DFT results

oxygen interstitial close to the amorphous HfO2/amorphous Al2O3 interface, 0.1 Å into the amorphous Al2O3 from interface 2, bonded to 1 Al + 2 Hf + 1 O at charge 0, bonded to 1 Al + 2 Hf at charge -2 by HSE06 (remark: one site in one model; not converged with the cell's size; this method missed its lab check) -> 0/-2 trap level above the valence band edge of amorphous HfO2 1.69 eV, energy from the 0/-2 transition level up to the amorphous HfO2 CBM 3.86 eV, 0/-2 trap level above the valence band edge of amorphous Al2O3 1.45 eV, energy from the 0/-2 transition level up to the amorphous Al2O3 CBM 3.98 eV
S-decorated O vacancy near the interface of amorphous HfO2 on amorphous SiO2, 0.3 Å into the amorphous HfO2 from interface 1 by r²SCAN (remark: one site in one model; a metastable level in HSE06; the glass itself may hold the carrier; includes a wider rearrangement of the stack; an unsure charge correction; the same calculation in HSE06 missed its lab check) -> +3/+2 trap level above the valence band edge of amorphous HfO2 0.56 eV